CaTiF₅ (C2/c) by r2SCAN => largest atomic spin magnetic moment 0.756 μB
KNa₂CrO₄(100) surface (I4̄2m), 11.5 Å thin film by r2SCAN => E_vac − E_VBM 3.95 eV
rhombohedral Ni3Se2 (R32), (10-10) surface, 10.3 Å film by r2SCAN+rVV10 => surface energy σ 1.21 J m-2
Ti₂ZnAl₃, (100)-oriented slab, slab thickness of about 8 Å, surface indexed in the ordered cell by r2SCAN => density of electronic states g(E) within roughly 0.2 eV on either side of the Fermi level 0.531 states/eV per atom
YScCS (R3m), silicon on the carbon site (Si_C), on 1 of 13 sublattice sites by HSE06 => computed electronic gap between occupied and empty levels 0.174 eV
FeBi₂SnO₆(010) surface (P2₁/c), 6.0 Å thin film by r2SCAN => E_vac − E_CBM 3.36 eV
DyOs2Si2 (I4/mmm), Fe substituting for Os, 25% Fe by HSE06 => density of electronic states g(E) within roughly 0.4 eV on either side of the Fermi level 0.340 states/eV per atom, spin polarization near the Fermi level 4.45 %, M_tot per cell 11.85 μB, largest atomic spin magnetic moment 5.039 μB
Rb₂MgCl₂I₂ (I4/mmm) by SevenNet-l3i5+D3(BJ) (machine-learned potential) => incompressibility 21 GPa
Mg3RhGa2 (Immm), (001) surface, 7.7 Å film by HISS => computed VBM–CBM gap 0.00 eV
AgCu₂Al(100) surface (Pmmn), 4.3 Å thin film by HSEsol => computed VBM–CBM gap 0.00 eV
InSnBr₃ (R3c) by PBEsol => length of lattice vector a 7.965 Å, lattice parameter c 19.71 Å
Ba₂Cu₃O₅(010) surface (Immm), 5.9 Å thin film by PBEsol => density of electronic states g(E) within roughly 0.2 eV on either side of the Fermi level 0.518 states/eV per atom
ScPd₇Ga₂(100) surface (I4/mmm), 6.0 Å thin film by HISS => computed VBM–CBM gap 0.00 eV
Ta₃Ru (P4/mmm) by r2SCAN => density of electronic states g(E) within roughly 0.4 eV on either side of the Fermi level 0.474 states/eV per atom
FeIr₂Pd(112̄0) surface (R3m), 6.7 Å thin film by PBEsol+DMFT => computed VBM–CBM gap 0.00 eV
Ba₂La₂CuAgO₈ (Amm2) by vdW-DF-C09 (remark: doubtful: it includes the strain energy of another functional's geometry) => ΔEf -2.40 eV atom⁻¹